Relaxed structures from a DFT study of As on O's site at the perfect basal screw dislocation in ZnO (P63mc)

They can include metastable forms and reference structures, such as a clean host or a free molecule. Learned potentials proposed many of the starting structures, and made any amorphous part.

The defect in the dipole's cell (AsO287Zn288, charge -1), relaxed in r2SCAN:
576
Lattice="16.8602 -15.5683 1.6174 16.7856 15.5684 -1.618 0 0 12.941" pbc="T T T"
O 23.551 7.483 -0.67
Zn 10.481 8.065 -0.661
Zn 23.543 5.496 -0.569
O 12.347 7.455 -0.469
Zn 21.699 8.106 -0.464
O 21.705 10.088 -0.461
Zn 12.359 10.647 -0.492
O 21.658 4.923 -0.357
Zn 12.355 5.482 -0.393
O 17.951 7.493 -0.375
Zn 16.082 8.105 -0.379
O 16.086 10.078 -0.394
Zn 17.952 10.705 -0.38
O 16.088 4.88 -0.293
Zn 17.953 5.519 -0.279
O 17.951 12.68 -0.31
Zn 16.079 13.3 -0.314
O 12.332 2.265 -0.176
Zn 21.535 2.952 -0.162
O 17.932 2.296 -0.101
Zn 16.07 2.909 -0.11
O 16.139 -0.298 0.143
Zn 18.011 0.327 0.144
O 21.765 -0.305 0.229
Zn 12.383 0.303 0.202
O 3.936 2.278 0.2
Zn 30.066 2.906 0.156
O 18.012 -2.889 0.313
Zn 16.144 -2.27 0.304
Zn 23.651 0.388 0.341
As 26.196 2.269 0.255
O 12.388 -2.916 0.385
Zn 21.764 -2.263 0.414
O 10.538 -0.319 0.415
Zn 7.714 2.845 0.454
O 23.611 -2.922 0.627
Zn 10.53 -2.286 0.584
O 7.716 4.822 0.583
Zn 26.358 5.352 0.583
O 10.531 -5.527 0.681
Zn 23.619 -4.889 0.658
O 27.347 -5.528 0.926
Zn 6.791 -4.877 0.982
O 6.784 -2.891 1.014
Zn 27.361 -2.378 1.029
Zn 9.549 5.454 1.005
O 9.545 7.43 0.96
Zn 24.522 8.047 0.958
O 24.439 4.951 1.097
O 13.293 10.048 1.133
O 29.237 -2.96 1.213
Zn 4.923 -2.283 1.222
O 27.393 -0.449 1.189
O 13.295 4.863 1.223
O 15.155 7.472 1.24
O 20.753 7.509 1.158
Zn 13.284 8.079 1.152
Zn 18.885 8.114 1.244
O 18.892 10.09 1.237
Zn 15.149 10.698 1.227
Zn 20.762 10.702 1.156
Zn 6.782 0.334 1.287
O 9.485 2.228 1.255
Zn 24.202 2.974 1.319
O 18.881 4.904 1.342
Zn 15.158 5.499 1.327
Zn 20.752 5.535 1.276
O 15.153 12.668 1.305
Zn 18.892 13.297 1.308
O 4.937 -0.308 1.425
Zn 29.165 0.327 1.403
Zn 13.276 2.897 1.443
O 32.953 -0.297 1.458
Zn 1.173 0.323 1.479
O 15.14 2.282 1.511
O 20.686 2.304 1.504
Zn 18.838 2.932 1.53
O 15.179 -13.27 1.722
Zn 18.94 -12.654 1.736
O 13.332 -0.317 1.822
O 18.941 -0.294 1.769
Zn 15.194 0.312 1.759
Zn 20.816 0.345 1.82
O 29.225 2.283 1.832
Zn 4.883 2.904 1.816
O 18.957 -10.681 1.907
Zn 15.213 -10.065 1.906
O 15.203 -2.891 1.922
Zn 18.951 -2.264 1.93
O 13.351 -10.685 1.997
Zn 20.822 -10.064 1.996
O 15.214 -8.086 1.994
Zn 18.955 -7.462 2.002
O 18.954 -5.489 2.004
Zn 15.211 -4.865 2.003
O 20.811 -2.898 2.029
Zn 13.328 -2.291 1.999
O 24.575 -0.295 2.042
Zn 9.549 0.314 2.021
O 6.711 2.235 2.046
O 20.818 -8.092 2.102
Zn 13.348 -7.456 2.079
O 13.346 -5.482 2.1
Zn 20.824 -4.87 2.089
O 9.572 -2.911 2.204
Zn 24.565 -2.252 2.23
Zn 27.377 2.982 2.168
Zn 6.766 5.458 2.206
O 9.576 -8.176 2.263
Zn 24.55 -7.508 2.294
O 24.547 -5.536 2.275
Zn 9.585 -4.894 2.29
O 27.348 4.949 2.281
O 7.733 -5.521 2.591
Zn 26.401 -4.914 2.557
O 26.379 -2.953 2.639
Zn 7.743 -2.269 2.636
O 10.504 4.836 2.621
O 23.555 7.509 2.598
Zn 10.483 8.066 2.578
Zn 26.364 0.388 2.719
Zn 23.546 5.536 2.739
Zn 12.344 10.689 2.741
O 3.975 -2.889 2.837
Zn 30.139 -2.275 2.829
Zn 12.356 5.481 2.843
O 12.348 7.452 2.768
Zn 21.696 8.12 2.777
O 16.091 10.078 2.844
O 21.706 10.098 2.775
O 7.792 -0.293 2.863
Zn 10.48 2.876 2.874
O 16.09 4.883 2.946
O 21.678 4.916 2.899
O 17.953 7.493 2.865
Zn 16.084 8.105 2.858
Zn 17.957 10.704 2.858
O 17.958 12.678 2.926
Zn 16.086 13.296 2.922
O 30.163 -0.312 3.002
Zn 3.99 0.324 3.05
O 23.433 2.285 2.996
Zn 17.955 5.519 2.965
O 2.124 -0.299 3.09
Zn 32.013 0.32 3.085
O 12.333 2.264 3.06
Zn 16.069 2.912 3.133
Zn 21.608 2.945 3.128
O 17.931 2.295 3.156
O 18.003 -13.278 3.349
Zn 16.133 -12.655 3.328
O 16.133 -0.3 3.38
Zn 12.384 0.302 3.436
Zn 18.003 0.326 3.384
O 3.941 2.276 3.43
Zn 30.178 2.93 3.412
O 16.156 -10.681 3.523
Zn 18.019 -10.057 3.523
O 18.008 -2.889 3.549
Zn 16.139 -2.271 3.539
O 21.728 -0.296 3.462
O 21.759 -10.693 3.611
Zn 12.419 -10.045 3.612
O 18.017 -8.083 3.62
Zn 16.149 -7.46 3.608
O 16.15 -5.485 3.621
Zn 18.018 -4.862 3.619
O 12.389 -2.914 3.62
Zn 21.749 -2.266 3.643
O 10.538 -0.318 3.648
Zn 23.581 0.356 3.602
O 12.404 -8.069 3.693
Zn 21.764 -7.473 3.716
O 21.759 -5.499 3.709
Zn 12.386 -4.892 3.713
O 26.308 2.264 3.714
Zn 7.715 2.843 3.688
Zn 10.53 -2.285 3.814
O 7.717 4.819 3.816
O 23.614 -8.134 3.915
Zn 10.512 -7.516 3.869
O 10.529 -5.522 3.909
Zn 23.622 -4.861 3.887
O 23.604 -2.891 3.855
Zn 26.35 5.511 3.878
O 27.353 -5.532 4.168
Zn 6.795 -4.876 4.202
O 6.786 -2.89 4.245
Zn 27.34 -2.249 4.223
Zn 9.547 5.455 4.238
O 9.541 7.431 4.194
Zn 24.509 8.11 4.214
O 24.53 4.868 4.327
O 29.199 -2.911 4.444
O 27.355 -0.292 4.352
O 20.757 7.504 4.397
Zn 13.282 8.094 4.382
O 13.288 10.065 4.357
Zn 20.768 10.701 4.398
Zn 4.924 -2.285 4.457
Zn 6.783 0.333 4.521
O 9.486 2.226 4.489
Zn 24.553 2.876 4.524
O 13.296 4.862 4.46
Zn 20.756 5.531 4.526
O 15.15 7.477 4.476
Zn 18.89 8.113 4.484
O 18.897 10.089 4.475
Zn 15.149 10.699 4.461
O 15.149 12.671 4.537
Zn 18.897 13.295 4.545
Zn 29.194 0.328 4.61
O 18.89 4.899 4.581
Zn 15.156 5.503 4.563
O 4.939 -0.308 4.66
O 32.97 -0.302 4.696
Zn 1.187 0.321 4.715
Zn 13.277 2.896 4.681
O 15.14 2.283 4.752
O 20.717 2.297 4.755
Zn 18.867 2.927 4.773
O 15.242 -13.281 4.968
Zn 18.946 -12.653 4.961
O 18.933 -0.296 5.008
Zn 15.194 0.314 4.997
O 29.201 2.292 5.009
Zn 4.886 2.905 5.047
O 18.96 -10.681 5.138
Zn 15.228 -10.049 5.14
O 13.332 -0.313 5.058
Zn 20.799 0.34 5.075
O 13.366 -10.668 5.236
Zn 20.824 -10.06 5.227
O 15.213 -8.074 5.229
Zn 18.956 -7.458 5.234
O 18.954 -5.484 5.238
Zn 15.209 -4.868 5.236
O 15.202 -2.893 5.158
Zn 13.33 -2.285 5.232
Zn 18.945 -2.267 5.166
O 24.592 -0.268 5.247
Zn 27.36 2.942 5.238
O 20.818 -8.089 5.334
Zn 13.341 -7.459 5.31
O 13.343 -5.484 5.334
Zn 20.825 -4.865 5.325
O 20.808 -2.892 5.266
Zn 9.55 0.313 5.256
O 6.713 2.235 5.28
O 9.575 -2.901 5.437
Zn 6.768 5.46 5.435
O 9.573 -8.076 5.517
Zn 24.554 -7.487 5.525
O 24.558 -5.513 5.502
Zn 9.591 -4.883 5.52
Zn 24.564 -2.237 5.455
O 27.351 4.903 5.478
O 7.731 -5.478 5.834
Zn 26.41 -4.867 5.774
O 26.397 -2.897 5.841
O 23.567 7.464 5.824
Zn 10.481 8.076 5.805
Zn 7.742 -2.268 5.869
O 10.502 4.836 5.855
Zn 26.376 0.378 5.97
Zn 23.584 5.476 5.95
O 12.344 7.458 5.997
Zn 21.714 8.102 6.015
O 21.712 10.084 6.013
Zn 12.345 10.692 5.974
O 3.979 -2.889 6.075
Zn 30.138 -2.271 6.059
O 7.792 -0.291 6.099
Zn 10.476 2.877 6.108
O 21.709 4.901 6.129
Zn 12.352 5.487 6.074
O 17.953 7.489 6.099
Zn 16.085 8.105 6.093
O 16.09 10.079 6.077
Zn 17.957 10.704 6.093
O 30.165 -0.302 6.218
O 23.547 2.281 6.184
O 16.093 4.882 6.179
Zn 17.957 5.515 6.201
O 17.958 12.678 6.161
Zn 16.086 13.297 6.155
O 2.131 -0.301 6.33
Zn 3.994 0.327 6.285
Zn 32.023 0.321 6.313
O 12.328 2.264 6.294
Zn 21.714 2.925 6.342
O 17.945 2.295 6.392
Zn 16.083 2.911 6.368
O 18.033 -13.281 6.587
Zn 16.178 -12.645 6.571
O 16.134 -0.3 6.617
Zn 18.002 0.328 6.627
Zn 30.177 2.935 6.593
O 21.753 -0.293 6.691
Zn 12.384 0.303 6.673
O 3.953 2.278 6.667
O 16.168 -10.673 6.755
O 21.761 -10.693 6.842
Zn 18.032 -10.05 6.756
Zn 12.416 -10.043 6.847
Zn 16.154 -7.454 6.842
O 18.007 -2.888 6.788
Zn 16.138 -2.272 6.774
Zn 23.605 0.365 6.833
O 26.313 2.264 6.784
O 12.401 -8.069 6.93
O 18.021 -8.078 6.854
Zn 21.765 -7.471 6.949
O 16.151 -5.48 6.856
O 21.763 -5.495 6.942
Zn 12.398 -4.875 6.948
Zn 18.02 -4.861 6.855
O 12.393 -2.902 6.856
Zn 21.755 -2.264 6.878
O 10.538 -0.314 6.885
Zn 7.712 2.847 6.923
O 23.614 -8.132 7.14
Zn 10.532 -7.465 7.126
Zn 23.626 -4.857 7.117
O 23.614 -2.884 7.076
Zn 10.531 -2.28 7.051
O 7.715 4.824 7.051
Zn 26.366 5.504 7.086
O 10.535 -5.485 7.15
O 27.35 -5.519 7.386
Zn 6.789 -4.855 7.45
O 9.545 7.434 7.425
Zn 24.512 8.096 7.439
O 6.784 -2.875 7.485
Zn 27.347 -2.257 7.458
Zn 9.548 5.457 7.472
O 27.374 -0.299 7.571
O 24.554 4.846 7.559
O 20.759 7.491 7.626
Zn 13.281 8.089 7.612
O 13.289 10.06 7.585
Zn 20.767 10.699 7.63
O 29.207 -2.907 7.679
Zn 4.92 -2.276 7.696
O 9.483 2.23 7.726
O 13.291 4.865 7.691
Zn 20.77 5.514 7.747
O 15.149 7.476 7.708
Zn 18.895 8.109 7.715
O 18.897 10.086 7.709
Zn 15.149 10.7 7.695
Zn 6.782 0.337 7.757
Zn 29.213 0.322 7.841
Zn 24.596 2.853 7.791
O 18.9 4.893 7.812
Zn 15.151 5.503 7.793
O 15.154 12.671 7.771
Zn 18.893 13.297 7.782
O 4.936 -0.302 7.901
O 32.968 -0.301 7.929
Zn 1.187 0.321 7.95
Zn 13.271 2.898 7.912
O 15.132 2.282 7.975
O 20.77 2.301 7.964
Zn 18.91 2.918 7.998
O 15.243 -13.277 8.182
Zn 18.961 -12.651 8.202
O 18.95 -0.293 8.24
Zn 15.195 0.315 8.234
O 29.241 2.289 8.194
O 13.333 -0.309 8.296
Zn 20.818 0.346 8.308
Zn 4.882 2.905 8.291
Zn 27.403 2.951 8.3
O 18.965 -10.679 8.372
Zn 15.234 -10.045 8.371
O 15.203 -2.89 8.396
Zn 18.952 -2.264 8.402
O 13.373 -10.667 8.457
Zn 20.83 -10.062 8.461
O 15.219 -8.071 8.463
Zn 13.35 -7.454 8.542
Zn 18.96 -7.457 8.469
O 18.956 -5.483 8.473
Zn 15.214 -4.864 8.474
O 20.813 -2.892 8.498
Zn 13.332 -2.28 8.472
O 24.602 -0.271 8.47
Zn 9.55 0.316 8.493
O 6.711 2.239 8.517
O 20.821 -8.091 8.565
O 13.348 -5.48 8.567
Zn 20.827 -4.865 8.56
O 9.581 -8.084 8.74
O 24.554 -5.531 8.727
O 9.572 -2.89 8.675
Zn 24.561 -2.238 8.692
O 27.37 4.904 8.673
Zn 6.767 5.458 8.674
Zn 24.552 -7.503 8.755
Zn 9.585 -4.869 8.763
Zn 26.403 -4.891 9.001
O 23.562 7.461 9.043
Zn 10.48 8.073 9.04
O 7.731 -5.489 9.065
O 26.39 -2.923 9.056
Zn 7.741 -2.257 9.109
O 10.501 4.838 9.09
Zn 26.398 0.372 9.19
Zn 23.582 5.471 9.166
O 12.344 7.456 9.23
Zn 21.712 8.101 9.242
O 21.711 10.083 9.244
Zn 12.354 10.668 9.211
O 3.975 -2.891 9.309
Zn 30.143 -2.271 9.299
O 7.791 -0.283 9.336
Zn 10.476 2.878 9.344
Zn 12.353 5.484 9.309
O 17.95 7.491 9.327
Zn 16.082 8.106 9.326
O 16.087 10.079 9.312
Zn 17.954 10.705 9.325
O 16.086 4.881 9.408
O 21.708 4.893 9.361
Zn 17.949 5.516 9.418
O 17.952 12.679 9.396
Zn 16.08 13.3 9.395
O 30.167 -0.304 9.455
Zn 3.986 0.329 9.524
Zn 32.023 0.321 9.55
O 12.328 2.266 9.53
O 23.584 2.287 9.454
O 2.122 -0.3 9.571
O 17.928 2.288 9.588
Zn 16.072 2.909 9.589
Zn 21.738 2.914 9.587
O 18.035 -13.281 9.818
Zn 16.179 -12.645 9.795
O 26.379 2.27 9.816
Zn 30.2 2.939 9.793
O 16.142 -0.299 9.851
O 21.763 -0.294 9.922
Zn 12.383 0.304 9.91
Zn 18.014 0.325 9.86
O 3.939 2.28 9.907
O 16.174 -10.674 9.983
Zn 18.037 -10.051 9.991
O 18.014 -2.886 10.023
Zn 16.144 -2.271 10.012
O 21.758 -10.691 10.081
Zn 12.431 -10.035 10.076
O 18.025 -8.078 10.088
Zn 16.159 -7.452 10.078
O 16.154 -5.478 10.093
Zn 18.024 -4.859 10.092
O 12.392 -2.901 10.091
Zn 21.759 -2.262 10.114
O 10.538 -0.315 10.122
Zn 23.622 0.366 10.076
O 12.408 -8.061 10.16
Zn 21.76 -7.484 10.186
O 21.752 -5.511 10.177
Zn 12.4 -4.874 10.182
Zn 7.713 2.845 10.16
Zn 23.618 -4.894 10.344
O 23.604 -2.929 10.287
Zn 10.53 -2.282 10.292
O 7.715 4.822 10.288
Zn 26.356 5.514 10.28
O 23.616 -8.133 10.378
Zn 10.537 -7.463 10.354
O 10.537 -5.483 10.381
O 27.348 -5.52 10.622
Zn 6.789 -4.858 10.682
O 6.783 -2.877 10.718
Zn 27.359 -2.34 10.671
Zn 9.547 5.456 10.708
O 9.545 7.434 10.661
Zn 24.505 8.095 10.662
O 27.395 -0.386 10.759
O 24.541 4.871 10.782
Zn 13.285 8.074 10.849
O 13.294 10.042 10.823
O 29.226 -2.933 10.914
Zn 4.919 -2.278 10.929
O 13.292 4.865 10.927
O 15.154 7.47 10.944
O 20.751 7.502 10.853
Zn 18.886 8.113 10.947
O 18.893 10.089 10.942
Zn 15.146 10.702 10.93
Zn 20.765 10.698 10.861
Zn 6.78 0.336 10.995
O 9.483 2.229 10.962
O 18.875 4.902 11.039
Zn 15.157 5.497 11.029
Zn 20.743 5.526 10.955
O 15.146 12.673 11.008
Zn 18.892 13.296 11.016
O 4.935 -0.303 11.134
Zn 29.198 0.327 11.075
O 20.677 2.286 11.134
Zn 13.275 2.898 11.147
Zn 24.622 2.876 11.087
O 32.951 -0.298 11.177
Zn 1.171 0.323 11.19
O 15.138 2.283 11.21
Zn 18.842 2.928 11.206
Zn 27.448 2.993 11.348
O 15.26 -13.28 11.407
Zn 18.941 -12.655 11.449
O 29.273 2.292 11.389
O 13.334 -0.313 11.53
O 18.958 -0.295 11.477
Zn 15.195 0.314 11.465
Zn 20.839 0.346 11.546
Zn 4.881 2.904 11.526
O 18.957 -10.682 11.614
Zn 15.248 -10.045 11.604
O 15.204 -2.891 11.63
Zn 18.96 -2.264 11.639
O 13.389 -10.665 11.678
Zn 20.822 -10.067 11.701
O 15.224 -8.071 11.696
Zn 18.957 -7.459 11.709
O 18.956 -5.486 11.71
Zn 15.215 -4.864 11.711
O 20.822 -2.897 11.735
Zn 13.331 -2.286 11.71
O 24.549 -0.385 11.684
Zn 9.548 0.314 11.728
O 20.818 -8.096 11.805
Zn 13.354 -7.451 11.776
O 13.348 -5.477 11.801
Zn 20.828 -4.868 11.796
O 6.71 2.237 11.754
O 27.395 4.965 11.843
O 9.573 -2.904 11.912
Zn 24.532 -2.327 11.921
Zn 6.765 5.456 11.91
O 9.572 -8.071 11.956
Zn 24.551 -7.501 11.996
O 24.551 -5.525 11.972
Zn 9.59 -4.888 12.006
Zn 26.407 -4.9 12.247
O 7.728 -5.488 12.296
O 26.4 -2.925 12.309
Zn 7.742 -2.269 12.345
O 10.503 4.838 12.326
Zn 26.416 0.07 12.399
O 3.974 -2.892 12.542
Zn 30.13 -2.268 12.542
O 7.791 -0.292 12.57
O 23.299 2.243 12.597
Zn 10.479 2.877 12.579
O 30.131 -0.298 12.706
O 2.121 -0.3 12.802
Zn 3.985 0.326 12.759
Zn 31.989 0.33 12.792
O 18.003 -13.279 13.063
Zn 16.134 -12.654 13.057
O 16.159 -10.68 13.231
Zn 18.022 -10.057 13.232
O 21.757 -10.693 13.319
Zn 12.457 -10.027 13.303
O 18.02 -8.083 13.326
Zn 16.151 -7.459 13.321
O 16.152 -5.484 13.33
Zn 18.021 -4.862 13.327
O 12.419 -8.051 13.395
Zn 21.76 -7.483 13.422
O 21.755 -5.51 13.414
Zn 12.387 -4.896 13.419
O 23.615 -8.135 13.615
Zn 10.523 -7.526 13.603
